GeBiSbSe<sub>4</sub>, magnesium dopant on an antimony site in a sheet, 1 in 4 by DFT (LDA) => work function 5.43 eV
TiSTe, chlorine dopant on a sulfur site in a sheet, under +3% of biaxial strain in its plane, 1 in 12 by DFT-PBEsol (remark: doubtful) => work function 5.03 eV
Zn<sub>2</sub>NCl in P3m1, isolated sheet, 4 layers by PBE+D3(BJ) (remark: doubtful) => work function 3.01 eV
HfTaC<sub>2</sub> in R-3m, (11-20) slab, 9.7 Å film by r2SCAN+SOC => work function 3.68 eV
fcc Ni, (001) slab, 5.3 Å film by DFT-PBE => work function 4.88 eV [lab value: work function 5.22 eV ((001) face)]
MnFeCo<sub>2</sub> in P4mm, (110) slab, 5.1 Å film by DFT-PBEsol => work function 4.66 eV
FeTi2S4 in C2/m, (001) surface, 15.0 Å film by DFT-PBEsol (remark: doubtful) => work function 5.00 eV
ordered W<sub>0.5</sub>Mo<sub>0.5</sub>N in Imm2, (100) slab, 8.6 Å film by r2SCAN+rVV10 => work function 4.53 eV